fluorinated α-Al$_{2}$O$_{3}$ (0001) surface with an F coverage of 10.2 nm⁻², reaction Al* + F* + HNMe2(g) → Al(NMe2)* + HF(g) at a top Al atom (originally bonded to 3 F and 3 O), for a reconstructed variant of the surface, lateral cell area 1.37 nm² by ωB97M-V//r²SCAN+rVV10 (remark: not checked against measurements; the starting site has a lower form; the surface has many rebuilt forms, and lower ones may exist) -> reaction energy of the ligand's uptake -0.04 eV
amorphous AlF$_{3}$, reaction Al* + F* + HCl(g) → AlCl* + HF(g) at a top Al atom (originally bonded to 5 F), surface area of 1.39 nm² per cell by rev-vdW-DF2//r²SCAN+rVV10 (remark: not checked against measurements; one site of one small amorphous model) -> reaction energy of the ligand's uptake 0.32 eV
amorphous HfO$_{2}$ at zero adsorbate coverage, reaction Hf(HCOO)* + HCOOH(g) → Hf(HCOO)2* + H* (on O) at a top Hf atom (originally bonded to 5 O), surface area of 1.19 nm² per cell by HSE06-D3(BJ)//r²SCAN+rVV10 (remark: not checked against measurements; a state may be metastable; one patch of a glass that a learned potential made) -> reaction energy of the ligand's uptake -1.77 eV